| crystal | symmetry | system | theory | atomic volume [A^3/atom] |
|---|---|---|---|---|
| GaAl2AsSb2 | Imm2 | at 1.5 GPa | GGA-PBEsol | 26.3 |
| Mo2S3Te | P3m1 | +4.5% uniaxial strain along [0001] | PBE+D3(BJ) | 19.5 |